Task: estimate the r2SCAN+rVV10 result for a-Ge0.44Te0.3Sb0.2Se0.06 (remark: a learned potential made the glass; this method failed its lab check; its conductivities tend to be low).
Answer: Allen-Feldman thermal conductivity (600 K) 0.175 W/(m K)